First-principles data

Within GGA-PBEsol, MnHgS2 (space group P3m1) is found to have a formation energy of -0.27 eV/atom.
GaAl4AsSb4 (space group R3m) was studied in PET-MAD-S 1.6 (machine-learned potential), where its formation energy equals -0.28 eV/atom.
Within r2SCAN meta-GGA, PtAl6Si2 (space group P-62m) is found to have a formation energy of -0.25 eV/atom.
Within DFT-LDA, HfTa2S5Se (space group P3m1) is found to have a formation energy of -1.29 eV/atom.
ScZr3 (space group P-6m2) was studied in r2SCAN+SOC, where its formation energy equals -0.01 eV/atom.
TaIr5 (space group C2/m) was studied in optB86b-vdW (remark: doubtful: it includes the strain energy of another functional's geometry), where its formation energy equals -0.36 eV/atom.
Within TPSS, ordered Ta0.5Nb0.5Zn (space group P4/mmm) is found to have a formation energy of -0.04 eV/atom.
Within MACE-MPA-0 (machine-learned potential), RhPtAl2 (space group Pmmm) is found to have a formation energy of -1.01 eV/atom.
VW2N3 (space group R32) was studied in MS-PBEl, where its formation energy equals -0.38 eV/atom.
CsRbO2Cl (space group Cm) was studied in SOGGA, where its formation energy equals -1.25 eV/atom.
Within GGA-PBEsol, TaNbMn (space group Imma) is found to have a formation energy of -0.01 eV/atom.
CaPt3B (space group P4mm) was studied in r2SCAN+D3(BJ)-ATM, where its formation energy equals -0.78 eV/atom.
Rb2Na2TiSe4 (space group C222) was studied in r2SCAN+D3(BJ), where its formation energy equals -1.38 eV/atom.
Within MACE-MPA-0 (machine-learned potential), Ba2ScAlO5 (space group Imma) is found to have a formation energy of -3.20 eV/atom.
Within GGA-PBEsol, Sr2ZnO3 (space group Immm) is found to have a formation energy of -2.21 eV/atom.
Within rSCAN, Ge3S5Te (space group P31m) (remark: doubtful: it includes the strain energy of another functional's geometry) is found to have a formation energy of -0.17 eV/atom.